gas-phase dissociative ionization e⁻ + BMe(NH3) → B(NH3)⁺ + CH3 + 2 e⁻; B2GP-PLYP-D3(BJ)//ωB97X-D3(BJ) (remark: not checked against measurements); thermochemical threshold energy at 0 K 9.56 eV
gas-phase dissociative electron attachment e⁻ + SiH3(CH2SiMe3) → SiH3 + CH2SiMe3⁻; CCSD(T)//ωB97X-D3(BJ) (remark: not checked against measurements); thermochemical threshold energy at 0 K 2.83 eV
the gas-phase dissociative electron attachment e⁻ + W(O)Me → WO + CH3⁻; ωB97M-V//ωB97X-D3(BJ) (remark: not checked against measurements; a ground state's spin is unsure); thermochemical threshold energy at 0 K 2.61 eV
the gas-phase dissociative ionization e⁻ + C6F14 → CF3CF2CF2CF2CF2CF2⁺ + F + 2 e⁻, parent molecule: perfluorohexane; PBE0-D3(BJ)//ωB97X-D3(BJ); thermochemical threshold energy at 0 K 14.05 eV
dissociative electron attachment to gas-phase SiCl3(OH) forming OH⁻ and SiCl3; B2GP-PLYP-D3(BJ)//ωB97X-D3(BJ) (remark: not checked against measurements); thermochemical threshold energy at 0 K 3.73 eV
gas-phase dissociative electron attachment e⁻ + Mo(O)Me → MoO + CH3⁻; B2GP-PLYP-D3(BJ)//ωB97X-D3(BJ) (remark: not checked against measurements); thermochemical threshold energy at 0 K 2.93 eV
the gas-phase dissociative ionization e⁻ + SiMe(OEt) → SiMe⁺ + OEt + 2 e⁻; PBE0-D3(BJ)//ωB97X-D3(BJ) (remark: not checked against measurements; a structure keeps a stray imaginary mode); thermochemical threshold energy at 0 K 11.55 eV
gas-phase dissociative electron attachment e⁻ + HfCp2H2 → HfCp2H + H⁻; r²SCAN-D4//ωB97X-D3(BJ) (remark: not checked against measurements); thermochemical threshold energy at 0 K 2.37 eV
O-loss channel forming NiF⁻ in DEA to gaseous NiOF; PBE0-D3(BJ)//ωB97X-D3(BJ) (remark: not checked against measurements; a ground state's spin is unsure); thermochemical threshold energy at 0 K 2.45 eV
gas-phase ion-pair formation e⁻ + CH3CHFCH3 → iPr⁺ + F⁻ + e⁻, parent molecule: 2-fluoropropane; CCSD(T)//ωB97X-D3(BJ) (remark: not checked against measurements); thermochemical threshold energy at 0 K 8.96 eV
gas-phase dissociative electron attachment e⁻ + CoCl2(PMe3) → CoCl(PMe3)⁻ + Cl; B2GP-PLYP-D3(BJ)//ωB97X-D3(BJ) (remark: not checked against measurements; a ground state's spin is unsure; spin-contaminated; an electronic state is unsure); thermochemical threshold energy at 0 K 3.44 eV
electron-impact ion-pair formation from gas-phase TeO2F giving TeO2⁺ and F⁻; ωB97M-V//ωB97X-D3(BJ) (remark: not checked against measurements); thermochemical threshold energy at 0 K 9.95 eV